Computed values

RbNaAgCl3 (P21/m) was studied in r²SCAN+rVV10 shifted to the HSE06 gap, where its static index of refraction (electronic only) equals 1.68, its electronic part of the relative permittivity (ε_el) equals 2.84, its n at 589 nm equals 1.71, its optical birefringence (λ → ∞) equals 0.016, its birefringence Δn at 589 nm equals 0.017 and its Abbe value equals 36.

Within r2SCAN meta-GGA, Pt2BaSb2 (C2/m) is found to have an elastic modulus c44 of 17.0 GPa, an elastic modulus c55 of 34.9 GPa, an elastic modulus c66 of 22.1 GPa, an elastic modulus c15 of -2.9 GPa, an elastic modulus c25 of 9.2 GPa and an elastic modulus c35 of 0.6 GPa.

Within r²SCAN+rVV10, ZrKRbBr6 (P-31c) is found to have a principal component of the electric field gradient at the bromine site of 14.5 ×10²¹ V/m², a Br-site field-gradient asymmetry parameter of 0.17, a magnitude of e²qQ/h at the Br site of 108 MHz and a highest pure quadrupole resonance frequency of bromine of 54.3 MHz.

Within r2SCAN meta-GGA, Zr5Ge3P (P63/mcm) is found to have a resistivity–mean free path product along the worst axis of 30.3 ×10⁻¹⁶ Ω m².

Within r2SCAN meta-GGA, AlCu6Mg5 (Immm) is found to have a mean Bader basin volume V_Bader of Mg of 5.8 Å^3, a mean Bader basin volume V_Bader of Cu of 23.1 Å^3 and a mean Bader basin volume V_Bader of Al of 9.7 Å^3.

Within r2SCAN meta-GGA, Co2Zr7Se2 (Imm2) is found to have an enthalpy of formation of -0.69 eV per atom.

Within r²SCAN+rVV10, CsAsS (C2/m) is found to have a ⟨q_Bader⟩(Cs) of 0.79 e, a ⟨q_Bader⟩(As) of 0.15 e and a ⟨q_Bader⟩(S) of -0.94 e.

Within r²SCAN+rVV10, C12H12N2O5 (P-1) is found to have an occupation n_2p per C atom of 2.7, a carbon 2p band centre (filled states only, valence band top at zero) of -5.14 eV, an occupation n_1s per H atom of 0.6, a hydrogen 1s band centre (filled states only, valence band top at zero) of -6.05 eV, an occupation n_2p per O atom of 4.4 and an oxygen 2p band centre (filled states only, valence band top at zero) of -3.79 eV.